Within CCSD(T)//PBE0-D3(BJ), the gas-phase reaction InCl2(NHMe) → InCl2 + NHMe (remark: not checked against measurements) is found to have a BDE_298 of 260.2 kJ mol⁻¹.
the gas-phase reaction NBr3 → NBr2 + Br was studied in r2SCAN-D4//PBE0-D3(BJ) (remark: not checked against measurements), where its BDE_298 equals 101.4 kJ mol⁻¹.
Within CCSD(T)//PBE0-D3(BJ), the gas-phase reaction SiF3(OSiH3) → SiF2(OSiH3) + F is found to have a BDE_298 of 689.3 kJ mol⁻¹.
Within ωB97M-V//PBE0-D3(BJ), the gas-phase reaction SnH → Sn + H (remark: spin-orbit coupling is treated only roughly) is found to have a BDE_298 of 237.0 kJ mol⁻¹, a ΔrG (298 K, 1 bar) of 216 kJ mol⁻¹, a ΔrG (500 K, 1 bar) of 201 kJ mol⁻¹ and a ΔrG (700 K, 1 bar) of 185 kJ mol⁻¹.
the gas-phase reaction NiCp2 → NiCp + Cp was studied in ωB97M-V//PBE0-D3(BJ) (remark: not checked against measurements; unsure, as CCSD(T) disagrees), where its BDE_298 equals 333.9 kJ mol⁻¹, its ΔrG (298 K, 1 bar) equals 273 kJ mol⁻¹, its ΔrG (500 K, 1 bar) equals 232 kJ mol⁻¹ and its ΔrG (700 K, 1 bar) equals 191 kJ mol⁻¹.
Within r2SCAN-D4//PBE0-D3(BJ), the gas-phase reaction Co(CO)2(NO)(N2) → Co(CO)(NO)(N2) + CO (remark: this method missed its lab check; the functionals disagree widely; the program warned about an electronic state) is found to have a BDE_298 of 174.7 kJ mol⁻¹.
the gas-phase reaction BF3(PMe3) → BF3 + PMe3 was studied in ωB97M-V//PBE0-D3(BJ) (remark: this method missed its lab check), where its BDE_298 equals 63.4 kJ mol⁻¹, its ΔrG (298 K, 1 bar) equals 18 kJ mol⁻¹, its ΔrG (500 K, 1 bar) equals -15 kJ mol⁻¹ and its ΔrG (700 K, 1 bar) equals -47 kJ mol⁻¹.
the gas-phase reaction ZrCp(OtBu)3 → ZrCp(OtBu)2 + OtBu was studied in ωB97M-V//PBE0-D3(BJ) (remark: not checked against measurements), where its BDE_298 equals 454.7 kJ mol⁻¹, its ΔrG (298 K, 1 bar) equals 396 kJ mol⁻¹, its ΔrG (500 K, 1 bar) equals 354 kJ mol⁻¹ and its ΔrG (700 K, 1 bar) equals 311 kJ mol⁻¹.
the gas-phase reaction WF6(AsH3) → WF6 + AsH3 was studied in PBE0-D3(BJ) (remark: this method missed its lab check; a ligand is only loosely held), where its BDE_298 equals 1.1 kJ mol⁻¹ and its ΔS_rxn at 298 K and 1 bar equals 67 J/(mol K).
the gas-phase reaction Ru(allyl)2(CO)2 → Ru(allyl)2(CO) + CO was studied in CCSD(T)//PBE0-D3(BJ), where its BDE_298 equals 154.4 kJ mol⁻¹.
Within ωB97M-V//PBE0-D3(BJ), the gas-phase reaction RuH2(PF3)4 → RuH2(PF3)3 + PF3 (remark: this method missed its lab check) is found to have a BDE_298 of 182.8 kJ mol⁻¹, a ΔrG (298 K, 1 bar) of 132 kJ mol⁻¹, a ΔrG (500 K, 1 bar) of 95 kJ mol⁻¹ and a ΔrG (700 K, 1 bar) of 59 kJ mol⁻¹.
the gas-phase reaction GeCl3(OEt) → GeCl3 + OEt was studied in PBE0-D3(BJ) (remark: not checked against measurements), where its BDE_298 equals 333.0 kJ mol⁻¹ and its ΔS_rxn at 298 K and 1 bar equals 191 J/(mol K).
the gas-phase reaction ZnMe(StBu) → ZnMe + StBu was studied in ωB97M(2)//PBE0-D3(BJ) (remark: not checked against measurements), where its BDE_298 equals 343.9 kJ mol⁻¹.
the gas-phase reaction Co(Me-amd)3 → Co(Me-amd)2 + Me-amd (Me-amd: N,N'-dimethylacetamidinato) was studied in r2SCAN-D4//PBE0-D3(BJ) (remark: not checked against measurements; the functionals disagree widely; a ground state's spin is unsure), where its BDE_298 equals 218.4 kJ mol⁻¹.
Within ωB97M-V//PBE0-D3(BJ), the gas-phase reaction Ge(CF3)4 → Ge(CF3)3 + CF3 is found to have a BDE_298 of 306.5 kJ mol⁻¹, a ΔrG (298 K, 1 bar) of 246 kJ mol⁻¹, a ΔrG (500 K, 1 bar) of 203 kJ mol⁻¹ and a ΔrG (700 K, 1 bar) of 160 kJ mol⁻¹.
Within PBE0-D3(BJ), the gas-phase reaction GaI3 → GaI2 + I (remark: not checked against measurements) is found to have a BDE_298 of 262.1 kJ mol⁻¹ and a ΔS_rxn at 298 K and 1 bar of 144 J/(mol K).